Computed values

Formula, Symmetry, System, Method, Result
orthorhombic ordered Sn0.5Ge0.5O2, Cmmm, "neutral oxygen vacancy (V(O)) (next to 1 Ge and 2 Sn), 24-atom cell", AM05, theoretical widest gap near the Fermi level 1.372 eV; theoretical gap between filled and empty levels 1.372 eV
NbSnSe2S2, P2/m, -, LAK, density of states within about 0.4 eV of the Fermi level 0.348 states/eV per atom